Crystal & Symmetry & Case & Functional & Remark & Result \\
\hline
monoclinic La$_{2}$Ni$_{2}$Ga & C2/c & - & DFT (r2SCAN) & - & a 9.519 Å; b 5.558 Å; c-axis length 8.007 Å \\
orthorhombic Fe$_{4}$Pd$_{2}$Pt$_{3}$ & Fmm2 & - & MACE-MPA-0 (machine-learned potential) & - & bulk modulus 187 GPa \\
YSc5N6 & P4/mmm & Pb substituting for Sc (site 2 of 3), 1 in 20 & MACE-MPA-0+D3(BJ) (machine-learned potential) & - & energy of substitution 6.43 eV \\
tetragonal Nb$_{2}$MoRu & P4/mmm & point defect Nb$_\text{Ru}^{0}$, relative to the pure elements, supercell of 32 atoms & DFT-PBEsol & - & E$_{f}$ 0.46 eV \\
rhombohedral NiO & R$\bar{3}$m & point defect Sc$_\text{Ni}$, substituted fraction x = 1/14 & hybrid DFT (HSE06) & doubtful: it includes the strain energy of another functional's geometry & energy of substitution -2.46 eV \\
Pd3Sb2 & Ibam & (010) surface, 16.3 Å film & DFT (LDA) & - & work function 4.67 eV \\
(110)-oriented monoclinic Ca$_{2}$V$_{2}$O$_{7}$ surface & C2/m & d$_{slab}$ = 16.7 Å & HISS & - & electron affinity (EA) 2.88 eV \\
(001)-oriented monoclinic Sc$_{2}$Pd$_{3}$Au$_{4}$ surface & C2/m & d$_{slab}$ = 8.0 Å & DFT (r2SCAN) & - & surface energy σ 1.44 J m-2 \\
(010)-oriented monoclinic La$_{3}$Pd$_{2}$Sn$_{4}$ surface & C2/m & d$_{slab}$ = 9.4 Å & vdW-DF-cx & - & computed band gap 0.00 eV \\
RhCo3N & Pm-3m & C substituting for N, 1 in 8 & hybrid DFT (HSE06) & doubtful & net spin magnetisation per cell 55.68 Bohr magnetons \\
(010)-oriented orthorhombic YAlN$_{2}$ surface & Pna2$_{1}$ & d$_{slab}$ = 10.5 Å & DFT (LDA) & doubtful: it includes the strain energy of another functional's geometry & surface energy σ 1.67 J m-2 \\
MnCo2Ge & Cmmm & - & DFT-PBEsol & - & cell volume per atom 11.5 A^3/atom \\